{"formula": "NiRhIr", "sg": "No. 107", "xc": "r2SCAN", "field gradient Vzz (Ni) [×10²¹ V/m²]": 2.81, "field gradient's asymmetry (Ni)": 0.00, "quadrupole coupling size (Ni) [MHz]": 11.0, "highest NQR line (Ni) [MHz]": 5.51}
{"formula": "C8H10Br3Cu2NO2", "sg": "No. 2", "xc": "r2SCAN+rVV10", "bulk modulus [GPa]": 17}